According to rev-vdW-DF2, Al2TiZrSb2 (space group F222, #22) has a formation energy per atom of -0.34 eV atom⁻¹.

According to GGA-PBEsol, Mg2AsI (space group R3m, #160) has a formation energy per atom of -0.65 eV atom⁻¹.

As measured, ZrC (Fm-3m) has a formation enthalpy of -44.4 kcal/mol (298 K). According to optB86b-vdW, rock-salt ZrC (space group Fm-3m) (remark: doubtful: it includes the strain energy of another functional's geometry) has a formation energy per atom of -0.99 eV atom⁻¹.

At the revTPSS level, SnOS (space group P213, #198) (remark: doubtful: it includes the strain energy of another functional's geometry) shows a formation energy per atom of -0.94 eV atom⁻¹.

When MnAs (kaneite, P63/mmc) is measured, the formation enthalpy is -57.3 kJ/mol (single crystal, 298.15 K). At the GGA-PBE level, MnAs (manganese monoarsenide) (space group Pnma, #62) (remark: doubtful: it includes the strain energy of another functional's geometry) shows a formation energy per atom of -0.27 eV atom⁻¹.

At the vdW-DF2 level, Zn2CdMgO4 (space group Amm2, #38) (remark: doubtful: it includes the strain energy of another functional's geometry) shows a formation energy per atom of -1.94 eV atom⁻¹.

At the r²SCAN level, a free-standing 2D crystal of LaOBiSeS (remark: doubtful: it includes the strain energy of another functional's geometry) shows a formation energy per atom of -1.95 eV atom⁻¹.

According to r²SCAN, Ge2SiN4 (space group R3m, #160) (remark: doubtful: it includes the strain energy of another functional's geometry) has a formation energy per atom of -0.37 eV atom⁻¹.

According to PET-MAD-S 1.6 (machine-learned potential), PbSi5Ge6 (space group Cm) has a formation energy per atom of 0.09 eV atom⁻¹.

At the GGA-PBE level, CuAgNa2I4 (space group P-42m, #111) shows a formation energy per atom of -0.80 eV atom⁻¹.

At the vdW-DF-cx level, a free-standing 2D crystal of ScSbSe2Te (space group R3m, #160) (1 layer) (remark: doubtful: it includes the strain energy of another functional's geometry) shows a formation energy per atom of -0.83 eV atom⁻¹.

Experimentally, MgTiO3 (R-3) has a formation enthalpy of -1576.2 kJ/mol. At the GGA-PBEsol level, MgTiO3 (magnesium titanium trioxide) (space group R32, #155) shows a formation energy per atom of -3.02 eV atom⁻¹.

At the PBE+D3 level, MgCdSe2 (space group I-42d) shows a formation energy per atom of -0.92 eV atom⁻¹.

At the LDA level, LaTiGe2 (space group Cmcm) (remark: doubtful: it includes the strain energy of another functional's geometry) shows a formation energy per atom of -0.71 eV atom⁻¹.

At the SevenNet-l3i5 (machine-learned potential) level, SnCa9Ge2O3 (space group P-3m1, #164) shows a formation energy per atom of -1.59 eV atom⁻¹.

At the PBE+D3 level, SnSi2S2O4 (space group P1, #1) shows a formation energy per atom of -1.82 eV atom⁻¹.